First-principles data

Pd5Se4 (space group No. 14); DFT-r2SCAN; filled d-band upper edge position: -1.46 eV